| Compound | Space group | System | Method | Remark | Surface formation energy [J/m²] |
|---|---|---|---|---|---|
| CdHg$_2$S$_3$ | Imm2, orthorhombic | (1 0 0) surface, 6.2 Å film | WC | doubtful: it includes the strain energy of another functional's geometry | 0.4 |
| Br$_4$Cs$_2$F$_2$Ta | C2/m, monoclinic | (1 1 0) surface, 18.3 Å film | HSE | doubtful: it includes the strain energy of another functional's geometry | 0.0 |
| RbKBi2O4 | C2 | (100) surface, 13.1 Å film | r²SCAN | - | 0.5 |
| Ca$_4$InSb | P4/mmm, tetragonal | (1 0 1) surface, 17.2 Å film | GGA-PBEsol | - | 0.5 |
| Ir$_2$La$_2$P$_3$Pt$_2$ | I$\bar{4}$m2, tetragonal | (1 0 0) surface, 6.1 Å film | r²SCAN | - | 1.6 |
| K3BAs2 | C2/c | (110) surface, 6.3 Å film | GGA-PBEsol | - | 0.2 |
| Hf$_3$N$_4$ | C2/m, monoclinic | (0 0 1) surface, 5.4 Å film | r²SCAN | - | 1.5 |
| VCo3Ni3 | P63/m | (0001) surface, 10.0 Å film | GGA-PBEsol | doubtful | 2.6 |
| As$_2$Cu$_2$LaSr | P$\bar{3}$m1, trigonal | (11$\bar{2}$0) surface, 8.3 Å film | HSE | doubtful: it includes the strain energy of another functional's geometry | 1.1 |
| NiCu2Al3 | P4/mmm | (110) surface, 10.4 Å film | r²SCAN | - | 1.3 |
| Au$_3$Ge$_2$Sn$_2$ | C2/m, monoclinic | (1 1 0) surface, 11.3 Å film | AM05 | doubtful: it includes the strain energy of another functional's geometry | 0.6 |
| TaCo3 | I4/mmm | (100) surface, 5.4 Å film | SevenNet-0 (machine-learned potential) | - | 2.4 |